First-principles data

| formula | space group | theory | density ρ [g/cm³] | decomposition energy (negative if stable) [meV atom⁻¹] | cohesive energy of the solid [eV per atom] |
|---|---|---|---|---|---|
| ScVF6 | #225 | r2SCAN meta-GGA | 2.84 | 10 | 5.51 |